[PBEsol+D3(BJ)] PbCd3S4 in Cm: hole conductivity effective mass (directional harmonic mean) = 1.017 m₀
[MS1] Gd2CN2O2 in P-3m1, -0.75% (0001) biaxial strain: hole conductivity effective mass (directional harmonic mean) = 3.420 m₀, largest local spin magnetic moment μ_spin = 6.821 μB
[PBEsol] CaHgPH in P63mc: hole conductivity effective mass (directional harmonic mean) = 0.388 m₀
[PBEsol+D3(BJ)] Rb3NbSe2Te2 in Fmm2: hole conductivity effective mass (directional harmonic mean) = 0.824 m₀
[r2SCAN] RbPH in P1: hole conductivity effective mass (directional harmonic mean) = 2.239 m₀, Hill-averaged shear modulus GH = 4.12 GPa, isotropic Young's modulus in the Voigt–Reuss–Hill (VRH) scheme = 11.10 GPa, νH = 0.345, longitudinal sound speed in the polycrystalline material = 2.773 km s⁻¹
[rev-vdW-DF2] I3F in Cmc21: hole conductivity effective mass (directional harmonic mean) = 1.464 m₀
[r2SCAN+rVV10] YClAt2 in R3m: hole conductivity effective mass (directional harmonic mean) = 0.497 m₀
[r2SCAN] C4H4N8O2 in P21/c, [001] axis strained by +2.4%, remaining dimensions unchanged (remark: doubtful): hole conductivity effective mass (directional harmonic mean) = 4.475 m₀
[v2-sregTM] Pb3Hg2S4Se in I-4m2, on the lattice of Cd3Hg2S4Se: hole conductivity effective mass (directional harmonic mean) = 0.706 m₀
[PBEsol] Cd5HgSTe5 in Pmm2 (remark: doubtful: the gap is so narrow that the bands may be inverted): hole conductivity effective mass (directional harmonic mean) = 0.082 m₀
[rVV10] CH3Cl3Sn in Pnma, [001]–[010] shear strain: +2.4% (remark: doubtful): hole conductivity effective mass (directional harmonic mean) = 1.356 m₀
[mBJ] Zn2BiSbO6 in R-3: hole conductivity effective mass (directional harmonic mean) = 1.512 m₀, median optical transition energy = 7.967 eV
[rSCAN] MgHgZn3S5 in Imm2, with the lattice vectors of MgHgZn3Se5: hole conductivity effective mass (directional harmonic mean) = 0.477 m₀
[vdW-DF2] bismuth niobate in P2/c: hole conductivity effective mass (directional harmonic mean) = 0.882 m₀
[PBEsol] K2SnCl4I2 in I4/mmm: hole conductivity effective mass (directional harmonic mean) = 1.066 m₀, median optical transition energy = 7.191 eV
[HSE06] NaLiZnTe2 in I-4m2 (remark: doubtful): hole conductivity effective mass (directional harmonic mean) = 0.441 m₀
[TASK] C12H8AgN5O3 in C2: hole conductivity effective mass (directional harmonic mean) = 4.771 m₀
[rSCAN] InPS3Se in P1: hole conductivity effective mass (directional harmonic mean) = 0.831 m₀
[r2SCAN] KInMo2O8 in P-3m1 (remark: doubtful): hole conductivity effective mass (directional harmonic mean) = 2.847 m₀
[LDA] AlGaN2 in P3m1: hole conductivity effective mass (directional harmonic mean) = 0.722 m₀
[GLLB-SC] SnZnSeTe in P63mc: hole conductivity effective mass (directional harmonic mean) = 0.249 m₀
[r2SCAN] SnSeO5 in C2/c (remark: doubtful): hole conductivity effective mass (directional harmonic mean) = 3.072 m₀
[rVV10] AsSBr in P-1 (remark: doubtful: the cells may differ in a second way, such as a distortion that only some of them made, so their differences needn't come from the stated change): hole conductivity effective mass (directional harmonic mean) = 1.005 m₀
[PBEsol+D3(BJ)] zinc metaborate in I4/m: hole conductivity effective mass (directional harmonic mean) = 2.646 m₀
[mBJ] Mg2Cd2ZnS5 in Imm2: hole conductivity effective mass (directional harmonic mean) = 0.838 m₀, median optical transition energy = 7.872 eV
[r2SCAN] Al7As4Sb3 in R3, [0001] axis strained by +2.4%, remaining dimensions unchanged: hole conductivity effective mass (directional harmonic mean) = 0.242 m₀, strain energy = 5.921 meV/atom, uniaxial stress (tension positive) = 3.050 GPa
[WC] InGa2TeSe2, two-dimensional (2D) nanosheet, uniaxial strain εyy = +3%, y in-plane and ⊥ shortest lattice vector: hole conductivity effective mass (directional harmonic mean) = 0.223 m₀, strain energy = 5.085 meV/atom, 2D uniaxial stress σ (positive in tension) = 1.615 N/m
[r2SCAN+D3(BJ)] C6H3I3 in P212121, pressure: 4.5 GPa: hole conductivity effective mass (directional harmonic mean) = 1.058 m₀
[r2SCAN+D3(BJ)] C4H5N3O2 in P1: hole conductivity effective mass (directional harmonic mean) = 1.596 m₀
[LDA] boron monoselenide in R-3m, pressure: 3 GPa: hole conductivity effective mass (directional harmonic mean) = 0.486 m₀
[mTASK] lead carbonate in Pmmn (remark: doubtful): hole conductivity effective mass (directional harmonic mean) = 2.861 m₀
[PBEsol] AgZnPS2O2 in C2: hole conductivity effective mass (directional harmonic mean) = 0.943 m₀